Calculated properties

At the DFT (PBE) level, Hf2Ni12P7 [P-6] shows a total magnetic moment per atom of 0.00 Bohr magnetons per atom. According to SCAN, MnSe [I$\bar{4}$m2] (+2% (110) biaxial strain, out-of-plane dimension fixed) has a total magnetic moment per atom of 0.00 Bohr magnetons per atom. According to DFT (PBE), Co2AgSn [Fm-3m] (remark: not the ground state) has a total magnetic moment per atom of 0.41 Bohr magnetons per atom. According to DFT (PBEsol), orthorhombic Ca$_3$Mn$_2$O$_7$ [Cmc2$_1$] (under uniaxial strain of -1.5% in the [001] direction) has a total magnetic moment per atom of 0.50 Bohr magnetons per atom. At the DFT (PBEsol) level, C14 ZrMn$_2$ [P6$_3$/mmc] shows a total magnetic moment per atom of 0.34 Bohr magnetons per atom. According to DFT (PBEsol), MnFeP$_2$ [Cc] has a total magnetic moment per atom of 0.40 Bohr magnetons per atom. According to PW91, MnFeRh$_2$ [P4/mmm] has a total magnetic moment per atom of 0.00 Bohr magnetons per atom. According to DFT (PBEsol), TiCrN$_2$ [P$\bar{3}$m1] (+1% (0001) biaxial strain, out-of-plane dimension fixed) has a total magnetic moment per atom of 0.58 Bohr magnetons per atom. At the DFT (PBE) level, TaMnSi [P-62m] shows a total magnetic moment per atom of 0.20 Bohr magnetons per atom. According to DFT-LDA, trirutile CoSb$_2$O$_6$ has a total magnetic moment per atom of 0.34 Bohr magnetons per atom. At the PBE+U level, CsCuMnF$_6$ [C2/c] shows a total magnetic moment per atom of 0.00 Bohr magnetons per atom. At the DFT-LDA level, FePtPdNi [Pmmm] shows a total magnetic moment per atom of 1.15 Bohr magnetons per atom. According to DFT-LDA, CoGe [Pm-3m] has a total magnetic moment per atom of 0.28 Bohr magnetons per atom. According to r2SCAN meta-GGA, Mn$_2$Fe$_3$Ni$_7$ [Fmmm] ((001) biaxial strain, ε = -1%) has a total magnetic moment per atom of 1.69 Bohr magnetons per atom. At the PBE+U level, Ba$_2$YFe$_3$O$_7$ [C2/m] shows a total magnetic moment per atom of 0.08 Bohr magnetons per atom. At the DFT (PBEsol) level, FeCo3Ni2 [P3m1] (on the lattice of FeCo3Pd2) shows a total magnetic moment per atom of 1.53 Bohr magnetons per atom. According to r2SCAN meta-GGA, YW$_2$CoO$_8$ [P2] has a total magnetic moment per atom of 0.17 Bohr magnetons per atom. At the r2SCAN meta-GGA level, CoNbF7 [P21/m] shows a total magnetic moment per atom of 0.33 Bohr magnetons per atom. According to SCAN, Pd2Ni3 [R-3m] has a total magnetic moment per atom of 0.65 Bohr magnetons per atom. According to TASK, Cs$_2$MnTe$_2$ [Ibam] has a total magnetic moment per atom of 1.00 Bohr magnetons per atom. According to r2SCAN meta-GGA, BaSrNiF$_6$ [Aea2] has a total magnetic moment per atom of 0.22 Bohr magnetons per atom. At the DFT-LDA level, Fe2CoNi [P2/m] shows a total magnetic moment per atom of 1.86 Bohr magnetons per atom. According to LDA+U, TiAlI$_6$ [R3] (constrained to the TiCrI$_6$ lattice) has a total magnetic moment per atom of 0.12 Bohr magnetons per atom. According to WC, MnS [P6$_3$/mmc] (external pressure of 3 GPa) has a total magnetic moment per atom of 0.00 Bohr magnetons per atom.